DFT results

With r2SCAN, we obtain for Zn0.52Sn0.33W0.15Ox glass (remark: a learned potential made the glass) an ε(0) of 15.0. Calculations on amorphous Ta34Al33Hf33 oxide with r2SCAN (remark: a learned potential made the glass) yield an ε(0) of 14.7.